Formula, System, Theory, Average DOS within approximately ±0.2 eV of the Fermi level [states/eV per atom]
HfTiSe2Te2, sheet, PBEsol, 0.312